r²SCAN gives Co5Pt4 (space group C2/m) a largest atomic magnetic moment of 2.15 Bohr magnetons, a magnetic polarization J of 1.10 T, a spin polarization ratio at the Fermi energy (absolute value) of 61 % and an energy change from FM to the most stable non-FM ordering of 29 meV per magnetic atom.